Calculated properties

compound & space group & system & method & average displacement of first-nearest-neighbor atoms away from the defect site [Å] & maximum host-atom displacement [Å] \\
\hline
SiGe & P3m1 & neutral v$_{Ge}$ defect (site 1 of 6), 36-site supercell & PBEsol & -0.411 & 0.515 \\